formula, space group, method, result
monoclinic nickel(II) nitrate, C2/c, r²SCAN+U+rVV10, theoretical density 2.60 g/cc; formation energy ΔE_cp relative to the most competing phases 65 meV per atom
trigonal Sc3C2, P3m1, r2SCAN meta-GGA, theoretical density 3.28 g/cc; formation energy ΔE_cp relative to the most competing phases 22 meV per atom; cohesive energy of the solid 6.06 eV/atom
triclinic Zn13TiO14, P1, r2SCAN meta-GGA, theoretical density 5.54 g/cc; formation energy ΔE_cp relative to the most competing phases 72 meV per atom; cohesive energy of the solid 3.96 eV/atom; DOS at the Fermi level 0.05 per eV per atom
V5Pt46Au12, C2/m, DFT-LDA, theoretical density 20.56 g/cc; formation energy ΔE_cp relative to the most competing phases 35 meV per atom; DOS at the Fermi level 0.92 per eV per atom
triclinic Sr3LaTa3O11(O2), P1, r2SCAN meta-GGA, theoretical density 7.41 g/cc; formation energy ΔE_cp relative to the most competing phases 79 meV per atom; cohesive energy of the solid 6.65 eV/atom
tetragonal LiAu7, I4/mmm, r2SCAN meta-GGA, theoretical density 16.93 g/cc; formation energy ΔE_cp relative to the most competing phases 2 meV per atom; cohesive energy of the solid 3.38 eV/atom; DOS at the Fermi level 0.24 per eV per atom
trigonal SrGeTeO6, P312, r2SCAN meta-GGA, theoretical density 5.25 g/cc; formation energy ΔE_cp relative to the most competing phases -62 meV per atom; cohesive energy of the solid 4.74 eV/atom
Zr2NbC3, P63/mmc, r2SCAN meta-GGA, theoretical density 6.96 g/cc; formation energy ΔE_cp relative to the most competing phases 45 meV per atom; cohesive energy of the solid 7.63 eV/atom; DOS at the Fermi level 0.50 per eV per atom